First-principles data

Formula & Symmetry & System & Functional & Result \\
\hline
Co1 Pt1 Si2 & Pmn2_1, No. 31 & substitutional Pd impurity at the Pt site, 1 in every 8 substituted & r²SCAN & DOS within ~0.4 eV of E_F 0.213 states/eV per atom \\
Li1 S4 Sc1 Ta1 & P2/m, No. 10 & substitutional Cl impurity at the S site (5-fold site), doped with 6.25% chlorine & PBEsol & DOS within ~0.4 eV of E_F 0.251 states/eV per atom \\
Mo3 Nb1 S8 & Pmm2, No. 25 & neutral S vacancy (site 2 of 4), 24-atom simulation cell & PBE & DOS within ~0.4 eV of E_F 0.341 states/eV per atom \\
C5 Si3 V2 & P3m1, No. 156 & neutral C-on-Si antisite defect (site 2 of 3), 40-atom simulation cell & PBE & DOS within ~0.4 eV of E_F 0.384 states/eV per atom; near-E_F spin polarization 9.05 %; total spin magnetic moment of the cell 1.379 Bohr magnetons; largest local magnetic moment (spin contribution) 0.204 Bohr magnetons \\
Fe1 Mn1 Pd6 & Fm-3m, No. 225 & - & rVV10 & DOS within ~0.4 eV of E_F 0.878 states/eV per atom; near-E_F spin polarization -29.13 %; largest local magnetic moment (spin contribution) 3.920 Bohr magnetons \\
Al2 Co1 Cu1 & P4/mmm, No. 123 & - & MS2 & DOS within ~0.4 eV of E_F 0.274 states/eV per atom; near-E_F spin polarization -7.34 %; largest local magnetic moment (spin contribution) 0.902 Bohr magnetons \\
GeSi2C2Sn & Cm & B substituting for Si, 1 in 10 & r2SCAN+D3(BJ)-ATM & DOS within ~0.4 eV of E_F 0.172 states/eV per atom \\
Ge4 Mo1 Si4 W3 & I4mm, No. 107 & substitutional In impurity at the Si site (next to 5 Ge, 1 Mo and 4 W), doped with 5% indium & r²SCAN & DOS within ~0.4 eV of E_F 0.164 states/eV per atom \\
Al1 Nb1 Ru4 Ti2 & R-3m, No. 166 & substitutional Zn impurity at the Al site, 1 in every 4 substituted & AM05 & DOS within ~0.4 eV of E_F 0.257 states/eV per atom \\
As1 Ga2 N1 & P3m1, No. 156 & substitutional O impurity at the N site (site 2 of 3), doped with 16.7% oxygen & PBE+D3 & DOS within ~0.4 eV of E_F 0.142 states/eV per atom \\
PdTaNbSe6 & Cm & As substituting for Se (site 1 of 6), 1 in 30 & rev-vdW-DF2 & DOS within ~0.4 eV of E_F 0.261 states/eV per atom \\
SnO (stannous oxide) & - & substitutional Sb impurity at the Sn site in a sheet, doped with 25% antimony & PBE+D3+SOC & DOS within ~0.4 eV of E_F 0.511 states/eV per atom \\